Formula & System & Functional & Remark & Result \\
\hline
amorphous SiO2 with 4.1 OH per nm² & reaction O-H* + AlMe2(OiPr) → O-AlMe2* + iPrOH (AlMe2(OiPr) = isopropoxodimethylaluminium) at a full inhibitor layer of bis(dimethylamino)dimethylsilane (bound by SiMe2(NMe2)2 + H* → SiC4H12N* + C2H7N; 2.1 per nm²), 1.45 nm² cell & optB88-vdW//r²SCAN+rVV10 & not checked against measurements; one patch of a glass that a learned potential made; the slab has a lower form; the top may be a constrained point on the way into the layer & ΔE_TS (vs. separated reactants) -0.86 eV \\
bare W(110) & reaction [C4H10N]* + MoCl5 → Cl* + [C4H10N]MoCl4 at a full inhibitor layer of butylamine (bound by BuNH2 → C4H10N* + ½ H2; 6.1 per nm²), 1.48 nm² cell & optB88-vdW//r²SCAN+rVV10 & not checked against measurements; the top may be a constrained point on the way into the layer & ΔE_TS (vs. separated reactants) 0.44 eV \\
amorphous Si3N4 with 4.3 NH2 and 4.3 NH per nm² & reaction N-H* + Ti(NMe2)4 → N-Ti(NMe2)3* + HNMe2 (Ti(NMe2)4 = tetrakis(dimethylamido)titanium) at a full inhibitor layer of acetic acid (bound by AcOH + NH2* → C2H3O2* + NH3; 4.3 per nm²), 1.16 nm² cell & optB88-vdW//r²SCAN+rVV10 & not checked against measurements; its edge-sharing tetrahedra may be unusually reactive; one patch of a glass that a learned potential made; the slab has a lower form & ΔE_TS (vs. separated reactants) 0.45 eV; E_TS − E_IS, with the adsorbed state as initial state (IS) 1.57 eV; shift of the transition-state energy by the inhibitor, inhibited less uninhibited surface, each at its best site 1.04 eV; energy change of reaction from isolated reactants to adsorbed products 0.39 eV; ΔE_rxn (separated reactants → separated products) 0.25 eV \\